{"compound": "bare Ir(111)", "system": "ordered monolayer of the thiol C10H5F17S (R-SH → RS* + ½ H2, R = 1H,1H,2H,2H-perfluorodecyl), 3.14 molecules per nm², 2 per cell", "method": "rev-vdW-DF2", "remark": "this kind of calculation missed its lab check; such tilts were far too large", "mean polar angle of the tail axes w.r.t. the surface normal [deg]": 36.5}
{"compound": "clean rutile GeO2(110)", "system": "ordered monolayer of the sulfonic acid C8H18O3S (R-SO3H → RSO3* + H*, R = octyl, H* on a surface anion), 4.2 molecules per nm², 3 per cell", "method": "rev-vdW-DF2", "remark": "this kind of calculation missed its lab check; sensitive to the slab's thickness; such tilts were far too large; not every molecule is bonded to the surface", "mean polar angle of the tail axes w.r.t. the surface normal [deg]": 39.3}
{"compound": "clean Ni(111)", "system": "ordered monolayer of the alkyne C8H6 (R-C≡CH → RCC* + ½ H2, R = phenyl), 3.85 molecules per nm², 2 per cell", "method": "rev-vdW-DF2", "remark": "this kind of calculation missed its lab check; such tilts were far too large", "mean polar angle of the tail axes w.r.t. the surface normal [deg]": 24.5}
{"compound": "clean rutile TiO2(110)", "system": "ordered monolayer of the thiol C6HF5S (R-SH → RS* + H*, R = pentafluorophenyl, H* on a surface anion), 3.49 molecules per nm², 2 per cell", "method": "rev-vdW-DF2", "remark": "this kind of calculation missed its lab check; sensitive to the slab's thickness; such tilts were far too large; not every molecule is bonded to the surface; protons moved, so the layer isn't quite the equation's product", "mean polar angle of the tail axes w.r.t. the surface normal [deg]": 49.5}
{"compound": "clean monoclinic ZrO2(-111)", "system": "ordered monolayer of the phosphonic acid C6H2F5O3P (R-PO(OH)2 → RPO3H* + H*, R = pentafluorophenyl, H* on a surface anion), 3.38 molecules per nm², 3 per cell", "method": "rev-vdW-DF2", "remark": "this kind of calculation missed its lab check; such tilts were far too large; protons moved, so the layer isn't quite the equation's product", "mean polar angle of the tail axes w.r.t. the surface normal [deg]": 32}
{"compound": "clean Rh(111)", "system": "ordered monolayer of the phosphonic acid C6H6F9O3P (R-PO(OH)2 → RPO3H* + ½ H2, R = 1H,1H,2H,2H-perfluorohexyl), 3.22 molecules per nm², 2 per cell", "method": "rev-vdW-DF2", "remark": "this kind of calculation missed its lab check; such tilts were far too large", "mean polar angle of the tail axes w.r.t. the surface normal [deg]": 45}
{"compound": "clean Ta(110)", "system": "ordered monolayer of the carboxylic acid C12H25NO2 (R-COOH → RCOO* + ½ H2, R = 11-aminoundecyl), 3.72 molecules per nm², 2 per cell", "method": "rev-vdW-DF2", "remark": "this kind of calculation missed its lab check; such tilts were far too large; a carboxylate has bent over, and binds through its carbon too", "mean polar angle of the tail axes w.r.t. the surface normal [deg]": 50}
{"compound": "pristine TiN(100)", "system": "ordered monolayer of the alcohol C8H18O (R-OH → RO* + ½ H2, R = octyl), 3.2 molecules per nm², 2 per cell", "method": "rev-vdW-DF2", "remark": "this kind of calculation missed its lab check; such tilts were far too large", "mean polar angle of the tail axes w.r.t. the surface normal [deg]": 55}